DFT results

monoclinic ZrO2 (P21/c), interstitial Mn by r2SCAN with HSE06 band edges (remark: a lower state may be missing; less sure for a partly filled d or f shell; the host's gap may be too narrow) → (3+/2+) CTL above the VBM 2.29 eV, (3+/2+) CTL below the CBM 2.92 eV, (2+/+) CTL above the VBM 3.93 eV, (2+/+) CTL below the CBM 1.28 eV, (+/-) CTL above the VBM 4.44 eV, (+/-) CTL below the CBM 0.76 eV
diamond cubic Si, interstitial N atom (N_i) by DD-RSH-CAM (remark: a lower state may be missing; this method missed its lab check) → (+/0) CTL above the VBM 0.49 eV, (+/0) CTL below the CBM 0.60 eV, (0/-) CTL above the VBM 0.88 eV, (0/-) CTL below the CBM 0.21 eV; vs expt.: Si (Fd-3m): defect level below the conduction band 0.142 eV (for N, donor, implanted at 625 C, possibly interstitial N)
2H-MoS2 (P63/mmc), F atom occupying a S lattice site (F_S) by DD-RSH-CAM (remark: a charge may not be stable; this method missed its lab check) → (0/-) CTL above the VBM 1.36 eV, (0/-) CTL below the CBM 0.10 eV
h-BN (P63/mmc), Gd on B's site by G₀W₀@r2SCAN + r2SCAN+rVV10 relaxation energies (remark: may be too deep; the host's gap may be too narrow; not converged with the cell's size; not checked against measurements; 4f levels left out) → (0/-) CTL above the VBM 5.63 eV
monoclinic HfO2, interstitial Cu atom adjacent to a N atom occupying an O lattice site (Cu_i–N_O), most stable geometry for each charge state by HSE (remark: its two charges lie on unlike sites or axes; not checked against measurements) → (+/0) CTL above the VBM 2.24 eV, pressure coefficient of ε(+1/0) − E_V 0 meV/GPa, pressure coefficient of the energy separation from the (+1/0) level up to the CBM 0 meV/GPa
α-GaN, nitrogen–gallium divacancy (V_N–V_Ga), net magnetization 1 μB (q = -1), 0 μB (q = -2) by r²SCAN (remark: this method missed its lab check) → (-/2-) CTL above the VBM 1.34 eV, (-/2-) CTL below the CBM 1.03 eV
carbon adatom on free-standing single-layer 1T-SnS2 by r2SCAN+rVV10 (remark: the same atoms are lower as another defect; such values missed their lab check) → (2+/+) CTL above the VBM 0.24 eV, (2+/+) CTL below the CBM 1.71 eV, Fermi-level position of the +2/+1 charge-state transition, with the vacuum level as zero -6.87 eV, (+/0) CTL above the VBM 1.07 eV, (+/0) CTL below the CBM 0.88 eV, Fermi-level position of the +1/0 charge-state transition, with the vacuum level as zero -6.04 eV
alpha-Al2O3, Hf atom occupying an Al lattice site (Hf_Al), net magnetization 1 μB (q = 0), 0 μB (q = -1) by r²SCAN (remark: this method missed its lab check) → (0/-) CTL above the VBM 6.69 eV, (0/-) CTL below the CBM 0.46 eV
3C-SiC, interstitial H atom adjacent to an O atom occupying a C lattice site (H_i–O_C), most stable geometry for each charge state by DD-r2SCAN (remark: the pair may not be bound; not checked against measurements) → (3+/+) CTL above the VBM 0.50 eV, pressure coefficient of ε(+3/+1) − E_V 8 meV/GPa, pressure coefficient of the energy separation from the (+3/+1) level up to the CBM -10 meV/GPa
zircon-type HfSiO4, interstitial Ru atom (Ru_i) by G₀W₀@r2SCAN + r2SCAN relaxation energies (remark: a lower state may be missing; less sure for a partly filled d or f shell; an unsure finite-size correction; the host's gap may be too narrow; not converged with the cell's size; not checked against measurements) → (3+/2+) CTL above the VBM 2.15 eV
β-Si3N4 (P63/m), O atom occupying a N lattice site (O_N), 3-fold Si-coordinated N site, mean distance 1.73 Å, total magnetic moment 1 μB for q = 0 and 0 μB for q = -1 by DD-r2SCAN (remark: one charge is never the lowest (negative U)) → (0/-) CTL above the VBM 4.49 eV, (0/-) CTL below the CBM 2.47 eV
paratellurite (TeO2), interstitial Cu atom (Cu_i) by HSE (remark: a lower state may be missing; less sure for a partly filled d or f shell; the host's gap may be too narrow; this method missed its lab check) → (2+/+) CTL above the VBM 1.57 eV, (2+/+) CTL below the CBM 2.63 eV, (+/-) CTL above the VBM 2.87 eV, (+/-) CTL below the CBM 1.34 eV
bixbyite In2O3, interstitial N atom (N_i) by HSE (remark: a lower state may be missing; the host's gap may be too narrow; this method missed its lab check) → (3+/2+) CTL above the VBM 1.00 eV, (3+/2+) CTL below the CBM 1.60 eV
alpha-quartz GeO2, interstitial Ta atom (Ta_i) by DD-RSH-CAM (remark: a lower state may be missing; spin-orbit coupling matters here, and is left out; less sure for a partly filled d or f shell; an unsure finite-size correction; the host's gap may be too wide; this method missed its lab check) → (5+/3+) CTL above the VBM 2.91 eV, (5+/3+) CTL below the CBM 5.76 eV
orthorhombic Sb2Se3, Si atom occupying a Sb lattice site (Si_Sb), Wyckoff position 4c, coordinated by 5 Se at an average distance of 2.84 Å by DD-RSH-CAM (remark: a lower state may be missing; this method missed its lab check) → (+/-) CTL above the VBM 0.98 eV, (+/-) CTL below the CBM 0.42 eV
α-quartz SiO2 (P3221), interstitial C, net spin 1 μB at charge +1 and 0 μB at charge 0 by DD-r2SCAN (remark: one charge is never the lowest (negative U); the same atoms are lower as another defect) → (+/0) CTL above the VBM 4.25 eV, (+/0) CTL below the CBM 6.33 eV
an adatom of Ti on free-standing monolayer 1T-SnSe2 by r2SCAN+rVV10 (remark: depends on the cell's size; a carrier spreads over the cell; such values missed their lab check) → (2+/+) CTL above the VBM 0.18 eV, (2+/+) CTL below the CBM 0.92 eV, Fermi-level position of the +2/+1 charge-state transition, with the vacuum level as zero -6.15 eV
titanium adatom defect on an unsupported 2H-WS2 monolayer with 4% in-plane biaxial tensile strain by rev-vdW-DF2 (remark: such values missed their lab check) → (2+/+) CTL above the VBM -0.43 eV, (2+/+) CTL below the CBM 1.43 eV, Fermi-level position of the +2/+1 charge-state transition, with the vacuum level as zero -6.16 eV, (+/0) CTL above the VBM -0.22 eV, (+/0) CTL below the CBM 1.23 eV, Fermi-level position of the +1/0 charge-state transition, with the vacuum level as zero -5.96 eV
sinoite (Si2ON2), Nb atom occupying a Si lattice site (Nb_Si) by HSE (remark: less sure for a partly filled d or f shell; the host's gap may be too narrow; this method missed its lab check) → (+/0) CTL above the VBM 3.14 eV, (+/0) CTL below the CBM 3.46 eV, (0/-) CTL above the VBM 4.69 eV, (0/-) CTL below the CBM 1.91 eV, (-/2-) CTL above the VBM 5.67 eV, (-/2-) CTL below the CBM 0.92 eV
substitutional Br on the Se site in freestanding 2H-WSe2 monolayer by dielectric-dependent range-separated hybrid r2SCAN (remark: such values missed their lab check) → (+/0) CTL above the VBM 1.57 eV, (+/0) CTL below the CBM 1.01 eV, Fermi-level position of the +1/0 charge-state transition, with the vacuum level as zero -4.20 eV, (0/-) CTL above the VBM 2.29 eV, (0/-) CTL below the CBM 0.29 eV, Fermi-level position of the 0/-1 charge-state transition, with the vacuum level as zero -3.48 eV
zinc-blende GaAs (F-43m), interstitial H atom adjacent to a B atom occupying a Ga lattice site (H_i–B_Ga), most stable geometry for each charge state by DD-r2SCAN → (+/0) CTL above the VBM 0.33 eV, pressure coefficient of ε(+1/0) − E_V 12 meV/GPa, pressure coefficient of the energy separation from the (+1/0) level up to the CBM 101 meV/GPa
zinc indium gallium oxide (ZnInGaO4) (R3m), Sr atom occupying a Ga lattice site (Sr_Ga) by r2SCAN with HSE06 band edges + a polaron self-interaction correction (remark: the host's gap may be too narrow; this method missed its lab check) → (0/-) CTL above the VBM 1.03 eV, (0/-) CTL below the CBM 2.00 eV
monoclinic As2Se3 (P21/c), Ge on Se's site, on the 4e site with 2 As neighbours at a mean 2.43 Å by HSE (remark: a charge may not be stable) → (0/-) CTL above the VBM 1.28 eV, (0/-) CTL below the CBM 0.78 eV, (-/2-) CTL above the VBM 1.51 eV, (-/2-) CTL below the CBM 0.55 eV
interstitial Bi in OSG (SiCOH) (a quarter of bridging linkages CH2), averaged over cells with only the lowest-energy site of each counted by r²SCAN (remark: not checked against measurements; the glass is a bond-switching model) → (2+/+) CTL above the VBM 0.45 eV, (+/0) CTL above the VBM 1.89 eV, (0/-) CTL above the VBM 4.29 eV
substitutional Au on the Mo site in freestanding 2H-MoTe2 monolayer by rev-vdW-DF2 (remark: such values missed their lab check) → (2+/+) CTL above the VBM -0.40 eV, (2+/+) CTL below the CBM 1.51 eV, Fermi-level position of the +2/+1 charge-state transition, with the vacuum level as zero -5.48 eV, (+/0) CTL above the VBM 0.01 eV, (+/0) CTL below the CBM 1.10 eV, Fermi-level position of the +1/0 charge-state transition, with the vacuum level as zero -5.07 eV
B-Ta2O5 (C2/c), Ga on Ta's site by DD-RSH-CAM → (0/-) CTL above the VBM 1.61 eV, (0/-) CTL below the CBM 4.05 eV, (-/2-) CTL above the VBM 2.20 eV, (-/2-) CTL below the CBM 3.46 eV
carbon atom replacing sulfur in a free-standing 1T-ZrS2 monolayer by r2SCAN+rVV10 (remark: one charge is never the lowest in HSE06 (negative U); such values missed their lab check) → (2+/+) CTL above the VBM 0.49 eV, (2+/+) CTL below the CBM 1.04 eV, Fermi-level position of the +2/+1 charge-state transition, with the vacuum level as zero -6.31 eV, (-/2-) CTL above the VBM 0.81 eV, (-/2-) CTL below the CBM 0.72 eV, Fermi-level position of the -1/-2 charge-state transition, with the vacuum level as zero -5.99 eV
wurtzite AlN, interstitial Ar atom (Ar_i) by DD-RSH-CAM (remark: the carriers may be the host's own; a lower state may be missing; not converged with the cell's size; this method missed its lab check) → (2+/+) CTL above the VBM 1.89 eV, (2+/+) CTL below the CBM 4.51 eV, (+/0) CTL above the VBM 2.30 eV, (+/0) CTL below the CBM 4.10 eV
zinc-blende GeSi (F-43m), K atom occupying a Ge lattice site (K_Ge) by DD-RSH-CAM + a hydrogenic model with r2SCAN's band mass (remark: not converged with the cell's size) → (0/-) CTL above the VBM 0.03 eV, (0/-) CTL below the CBM 0.98 eV
A-La2O3, interstitial C atom (C_i) by G₀W₀@r2SCAN + r2SCAN relaxation energies (remark: r2SCAN misplaces the host's 4f levels; a lower state may be missing; a charge may not be stable; the host's gap may be too narrow; not converged with the cell's size; not checked against measurements) → (-/2-) CTL above the VBM 3.88 eV
an adatom of O on free-standing monolayer SnS (puckered) by dielectric-dependent range-separated hybrid r2SCAN (remark: one charge is never the lowest in HSE06 (negative U); a charge is only barely stable; such values missed their lab check) → (+/0) CTL above the VBM 0.53 eV, (+/0) CTL below the CBM 2.56 eV, Fermi-level position of the +1/0 charge-state transition, with the vacuum level as zero -5.14 eV